First-principles data

With HSE06 + Boltzmann transport with a constant mean free path, we obtain for CaCu9Cd2 (P4/mbm) (r2SCAN structure) (remark: the same calculation in r2SCAN missed its lab check) an ordinary weak-field Hall coefficient at 295 K (negative if electron-like) (field along a) of -0.842 ×10⁻¹⁰ m³/C, an ordinary weak-field Hall coefficient at 295 K (negative if electron-like) (field along c) of -2.05 ×10⁻¹⁰ m³/C and an ordinary weak-field Hall coefficient at 295 K (negative if electron-like) (averaged over directions) of -1.25 ×10⁻¹⁰ m³/C.